Calculated properties

We ran GGA-PBEsol on B2 C2 Sr1 (I4/mcm, tetragonal) (remark: doubtful: the gap is so narrow that the bands may be inverted) and found that its mean electron effective mass is 0.78 electron masses.